Task: estimate the DD-RSH-CAM result for interstitial H in Ge4Se3S (space group P-1) (an ordered alloy).
Answer: distance from the H atom to its nearest neighbour, Ge (charge +1) 1.51 Å and distance from the H atom to its nearest neighbour, Ge (charge -1) 1.75 Å